When CsRbHg3Sn2S8 (#1) is calculated with DFT-r2SCAN, the density is 4.856 g/cm^3, the mean nearest-neighbor separation is 2.549 Å, the a is 6.830 Å, the length of lattice vector b is 8.012 Å, the lattice constant c is 9.285 Å and the mean bond length at the Cs site for 9-fold coordination is 3.808 Å.
When Si_Al in intermetallic LaNiAl (#14) (1/8 substitution) is calculated with PET-OMat-S (machine-learned potential), the substitutional energy is -0.6 eV.
We ran DFT-HSE06 on zirconium titanium copper silicide (ZrTiCu2Si4) (#99) and found that its density of states within about 0.4 eV of the Fermi energy is 0.328 states/eV per atom.
When the (010) surface of La6P5S (C2/m) (12.6 Å film) is calculated with MACE-MPA-0 (machine-learned potential), the E_surf is 1.3 J m-2.
When the (10-11) facet of intermetallic Ag4In (#166) (10.3 Å thin film) is calculated with DFT-r2SCAN (remark: doubtful), the density of states within about 0.2 eV of the Fermi energy is 0.274 states/eV per atom.
When the (0 0 1) facet of ordered Ga0.5Al0.5Cl2 (#14) (4.7 Å thin film) is calculated with HSE12, the calculated energy band gap is 5.7 eV.
When gallium aluminum phosphide (GaAl2P3) (#9) is calculated with DFT-r2SCAN, the K_0 is 90 GPa.
When Hf5Ti2C3N4 (#160) is calculated with PET-OMAD-S (machine-learned potential), the K_0 is 243 GPa.
We ran DFT-r2SCAN on neutral H_i in intermetallic YPd7 (#225) (32 atoms per supercell) and found that its greatest distance moved by any host atom is 0.019 Å.
We ran r2SCAN+SOC on intermetallic BaAg2Sn2 (#139) and found that its ΔH_f is -0.4 eV/atom.
We ran r2SCAN+SOC on neutral V_Ta (next to 2 C and 1 N) in Ta4CN (#12) (36 atoms per supercell) and found that its density of states within about 0.4 eV of the Fermi energy is 0.330 states/eV per atom.
When Ta substituting for As (6-fold site) in α-As2Te3 (C2/m) (1 in 12) is calculated with rVV10, the calculated widest band gap in the vicinity of the Fermi level is 0.243 eV and the calculated E_gap (HOMO-LUMO) is 0.000 eV. As measured, undoped As2Te3 (C2/m) has a band gap of 1.0 eV (298 K).
We ran DFT (LDA) on the (0 0 1) facet of KNO2 (#14) (16.8 Å thin film) and found that its calculated minimum direct energy gap is 2.492 eV.
When intermetallic MgPd3Au3 (#176) is calculated with DFT-HSE06, the calculated energy band gap is 0.0 eV.
When the (100) surface of RbSrCl2Br (P4/mbm) (11.4 Å film) is calculated with DFT-r2SCAN, the EA is 1.8 eV.
We ran MACE-MPA-0 (machine-learned potential) on magnesium yttrium nickel silicide (MgYNi2Si2) (#164) and found that its K_0 is 104 GPa.
When the (1 1 0) facet of intermetallic PdNi2Al3 (#123) (6.2 Å thin film) is calculated with HSE03 (remark: doubtful: it includes the strain energy of another functional's geometry), the E_surf is 1.6 J m-2.
We ran optB88-vdW on As substituting for S (site 1 of 2) in AuAgS4 (P2/c) (1 in 16) (remark: doubtful: it includes the strain energy of another functional's geometry) and found that its substitutional energy is 0.6 eV.
We ran DFT-HSE06 on the (1 0 0) facet of intermetallic RhCu3 (#139) (5.5 Å thin film) (remark: doubtful: it includes the strain energy of another functional's geometry) and found that its E_surf is 1.7 J m-2.
When Ge substituting for Si (next to 6 Hf, 2 Pd and 1 Si) in Hf3Pd4Si4 (Immm) (25% Ge) is calculated with DFT-r2SCAN, the a is 3.972 Å, the length of lattice vector b is 6.777 Å, the lattice constant c is 13.13 Å, the mean dopant-site bond length (CN = 9) is 2.761 Å and the volume change per atom is 1.278 %.
We ran MACE-MPA-0 (machine-learned potential) on B substituting for N (next to 6 Ta) in Ta2NbCN2 (P3m1) (1 in 8) and found that its substitutional energy is 2.1 eV.
We ran DFT-r2SCAN on Ta_Hf (site 1 of 2) in barium strontium hafnium oxide (BaSr2Hf3O9) (#123) (1/6 substitution) and found that its a is 4.120 Å, its lattice constant c is 12.38 Å, its mean dopant-site bond length (CN = 6) is 2.020 Å and its volume change per atom is -1.068 %.
When YPd8Ga4 (C2/m) is calculated with DFT-PBEsol, the density of states within about 0.4 eV of the Fermi energy is 0.409 states/eV per atom.
When HfTi3S2Se4Te2 (#8) is calculated with vdW-DF-C09 (remark: doubtful), the density of states within about 0.4 eV of the Fermi energy is 0.356 states/eV per atom.
When AgCuGa2Te2Se2 (#5) is calculated with MS-PBEl, the calculated energy band gap is 0.3 eV.
We ran DFT-r2SCAN on neutral In_Sb (site 1 of 2) in In4Sb3Se (#121) (32 atoms per supercell) and found that its average outward displacement of the defect's nearest neighbors is -0.092 Å and its greatest distance moved by any host atom is 0.092 Å.
We ran DFT-r2SCAN on barium lanthanum copper sulfide (BaLaCuS3) (#11) and found that its shortest interatomic contact is 2.323 Å.
We ran DFT-r2SCAN on the (1 0 0) facet of In2Ga3P4As (#44) (8.0 Å thin film) (remark: doubtful: it includes the strain energy of another functional's geometry) and found that its E_surf is 0.8 J m-2.
When YCuO3 (Pnma) is calculated with DFT-HSE06, the calculated minimum direct energy gap is 1.757 eV.
We ran MS-PBEl on N_S in ordered Li2S0.5Se0.5 (#123) (1/4 substitution) and found that its M_tot per cell is 1 μB and its highest spin magnetic moment among all atomic sites is 0.546 μB.
We ran MACE-MPA-0 (machine-learned potential) on neutral V_Ni in intermetallic TiNi4Au (#216) (relative to the pure elements, supercell of 24 atoms) and found that its ΔE_f is 1.2 eV.
When P_As (site 3 of 4) in cobalt palladium arsenide (CoPdAs6) (#12) (1/24 substitution) is calculated with r2SCAN+rVV10, the substitutional energy is 0.0 eV.